Computed values

| Compound | Case | Method | Remark | Quadrupole coupling C_Q of ⁶⁷Zn [MHz] | Field-gradient asymmetry η |
|---|---|---|---|---|---|
| a-InGaZnO₄ at a low density of 5.53 g/cm³ | Zn atom (neighbours O at 1.86, 1.92, 2.08 and 2.09 Å; nearest metal Zn at 2.89 Å; 2.42 Å from the defect) at interstitial H (charge +1; as a hydroxyl; nearest metals Zn at 2.4 Å, Zn at 2.4 Å, Zn at 2.4 Å, Ga at 2.4 Å and In at 2.7 Å) | DFT-r2SCAN | such values missed their lab check; a learned potential made the glass | -34.8 | 0.21 |